DFT results

formula  symmetry  system  theory  remark  result  experimental value
SnSi3  Fmm2  -  PW91  -  heat of formation 0.20 eV per atom  -
NbMoS₄  Pmma  two-dimensional structure, 2 layers  rSCAN  -  density of states within about 0.2 eV of the Fermi energy 0.463 states/eV per atom  -
SnSiO₄  Cmmm  -  MACE-MPA-0 (machine-learned potential)  -  cell volume per atom 10.2 Å³ per atom  -
GaAl₄As₅  I4̄  -  PBE+D3(BJ)  doubtful: it includes the strain energy of another functional's geometry  heat of formation -0.41 eV per atom  -
PdSe2  Pa-3  (001) surface, 12.5 Å film  MACE-MPA-0 (machine-learned potential)  -  γ_surf 0.19 J/m2  -
BiSb  P2₁/m  (0 1 0) facet, 11.2 Å film  r²SCAN  -  electron affinity 4.38 eV  -
Hf₃Zr₂N₅  Immm  -  r²SCAN  -  density of states within about 0.4 eV of the Fermi energy 0.296 states/eV per atom  -
WMoSi4  Cmmm  (010) surface, 3.9 Å film  LDA  -  calculated band-gap energy 0.00 eV  -
In₂TeSe  R3m  two-dimensional structure, 2 layers  rev-vdW-DF2  -  ionization potential 5.64 eV  -
δ-GaSe  -  two-dimensional structure, 3 layers  PBE+D3(BJ)  -  electron affinity 4.06 eV  GaSe (phase not stated): electron affinity 3.35 eV
TiRuNiAl  P4mm  -  GGA-PBEsol  -  single-crystal elastic constant C13 125.0 GPa; single-crystal elastic constant C33 345.8 GPa; single-crystal elastic constant C44 89.64 GPa; Poisson's ratio (Voigt–Reuss–Hill average) 0.291; longitudinal sound velocity vl (polycrystalline) 6.653 km/s; transverse acoustic velocity vT in polycrystalline form 3.614 km/s  -
Ge₂HfSiN₄O₂  P1  -  SevenNet-l3i5 (machine-learned potential)  -  heat of formation -1.19 eV per atom  -
In₂Ga₃AlSb₅As  Cm  -  r²SCAN+rVV10  doubtful: it includes the strain energy of another functional's geometry  E_mix (ref. In₂Ga₃AlAs₆ and In₂Ga₃AlSb₆, both Cm) 20.11 meV per atom  -
2H-ZnSe  -  (112̄0) facet, 7.9 Å film  LDA  -  γ_surf 0.53 J/m2  ZnSe (F-43m): surface energy 0.6 J/m² ((110) face, fracture energy, fracture experiments)
beta-Cr2N  P-31m  -  LDA  -  density of states within about 0.4 eV of the Fermi energy 1.028 states/eV per atom  -
wurtzite AlN  P63mc  neutral N vacancy, 36-atom cell, Al-rich  PET-OMat-S (machine-learned potential)  -  ΔEf 1.61 eV  -